Computed values

| Crystal | Case | Functional | Remark | Result |
|---|---|---|---|---|
| underdense amorphous InGaZnO₄ of density 5.24 g/cm³ | Ga atom (bonded to 4 O at 1.81 to 1.85 Å) (the higher in coupling of 2 such), quenched structure 8, no defects | HSE06 on r2SCAN geometries | such values missed their lab check; a learned potential made the glass | ⁷¹Ga quadrupolar coupling constant C_Q 13.3 MHz |
| amorphous Ga₂O₃ | Ga atom (bonded to 4 O; 3.40 Å from the defect) at interstitial H (charge -1; as H on metal; nearest metals Ga at 1.5 Å, Ga at 2.3 Å, Ga at 3.0 Å, Ga at 3.4 Å and Ga at 3.5 Å) | HSE06 on r2SCAN geometries | such values missed their lab check; a learned potential made the glass; usually not the lowest form at this charge; includes a lasting rearrangement of the glass; the sign means little, as η is near 1 | ⁷¹Ga quadrupolar coupling constant C_Q 9.3 MHz |
| amorphous 2:2:1 indium-gallium-zinc oxide | Ga atom (bonded to 5 O at 1.87 to 2.08 Å), quenched structure 1, no defects | HSE06 on r2SCAN geometries | such values missed their lab check; a learned potential made the glass | ⁷¹Ga quadrupolar coupling constant C_Q 12.5 MHz |
| amorphous 1:3:2 indium-gallium-zinc oxide | Ga atom (bonded to 4 O at 1.81 to 1.89 Å) (the higher in coupling of 2 such), quenched structure 7, no defects | r2SCAN with semicore states | such values missed their lab check; a learned potential made the glass; the sign means little, as η is near 1 | ⁷¹Ga quadrupolar coupling constant C_Q 15.2 MHz |
| amorphous In-Ga oxide (In:Ga = 1:2) | Ga atom (bonded to 6 O at 1.88 to 2.32 Å), defect-free, quenched sample 2 | HSE06 on r2SCAN geometries | such values missed their lab check; a learned potential made the glass | ⁷¹Ga quadrupolar coupling constant C_Q 26.8 MHz |
| Ga-Zn-O in the amorphous phase (Ga:Zn at. ratio 5:1) | Ga atom (bonded to 5 O; 3.19 Å from the defect) at an O vacancy holding two H (charge +2; as one H on metal and a hydroxyl; the missing O was bonded to 2 Ga and 2 Zn; nearest metals Ga at 1.8 Å, Zn at 2.2 Å, Ga at 2.3 Å, Zn at 2.5 Å and Ga at 3.2 Å) | LAK on r2SCAN geometries | such values missed their lab check; a learned potential made the glass | ⁷¹Ga quadrupolar coupling constant C_Q -19.4 MHz |
| amorphous 2:1:3 indium-gallium-zinc oxide | Ga atom (bonded to 4 O; to 5 O without the defect; 3.83 Å from the defect) at interstitial H (charge -1; as a hydroxyl; nearest metals Zn at 2.5 Å, Zn at 2.5 Å, Zn at 2.6 Å, In at 2.7 Å and In at 2.7 Å) | r²SCAN | such values missed their lab check; a learned potential made the glass; metals trap two of the electrons, and in HSE06 such forms are almost never as stable as charge +1; includes a lasting rearrangement of the glass | ⁷¹Ga quadrupolar coupling constant C_Q -23.2 MHz; quadrupole asymmetry parameter η 0.81 |
| amorphous In-Ga-Zn oxide (In:Ga:Zn = 1:4:1) | Ga atom (bonded to 5 O; to 4 O without the defect; 3.98 Å from the defect) at interstitial H (charge -1; as H on metal; nearest metals Ga at 1.6 Å, Ga at 2.5 Å, In at 2.7 Å, Ga at 2.9 Å and Ga at 3.4 Å) | LAK on r2SCAN geometries | such values missed their lab check; a learned potential made the glass; usually not the lowest form at this charge | ⁷¹Ga quadrupolar coupling constant C_Q -20.0 MHz |
| amorphous 1:2:1 indium-gallium-zinc oxide | Ga atom (bonded to 5 O; 2.51 Å from the defect) at interstitial H (charge -1; as a hydroxyl; nearest metals Ga at 2.5 Å, Ga at 2.6 Å, Zn at 2.6 Å, In at 2.8 Å and Ga at 2.8 Å) | HSE06 on r2SCAN geometries | such values missed their lab check; a learned potential made the glass; it may ionize in a larger cell; metals trap two of the electrons, and in HSE06 such forms are almost never as stable as charge +1 | ⁷¹Ga quadrupolar coupling constant C_Q 19.6 MHz |